Computed values

We ran DFT-r2SCAN on V_Ga near the interface of SiO₂ on the polar faces of GaN (interface 1 between Ga-polar GaN (0001) and SiO₂, 5.9 Å into the GaN, site with 4 N bonds, ε_F at VBM of GaN, α-Ga reference) (remark: one site in one model; a broken-symmetry spin state; not checked against measurements) and found that its formation energy (charge +1) is 7.36 eV.